First-principles data

Ni2CoP2O8 [P21, no. 4] | r2SCAN+U | highest magnetic moment on any atom: 2.60 μ_B | μ_0M: 0.00 T | energetic preference for ferromagnetism over the lowest-lying alternative ordering: -6 meV per magnetic atom
calcium molybdenum oxide (Ca6MoO8) [Fm-3m, no. 225] | r2SCAN+U | highest magnetic moment on any atom: 1.12 μ_B | μ_0M: 0.00 T | energetic preference for ferromagnetism over the lowest-lying alternative ordering: -3 meV per magnetic atom